DFT results

Ti₈C₄O₃(110) (space group C2/m), terminated by 3 Ti (out of 4 Ti), with C₂O₂, 4 Ti and C₂O beneath; DFT (r2SCAN); work function: 4.31 eV
Cd3SeS2 (space group Fdd2), interstitial S; r²SCAN+rVV10 with HSE06 band edges; number of unpaired electrons (q = +1): 1; number of unpaired electrons (q = 0): 0.00